Computed values

| compound | space group | functional | V/N [Å^3/atom] |
|---|---|---|---|
| TiMo₂Au | P4/mmm | r2SCAN meta-GGA | 16.1 |
| CaBiZnVO₆ | P2₁ | r2SCAN meta-GGA | 11.6 |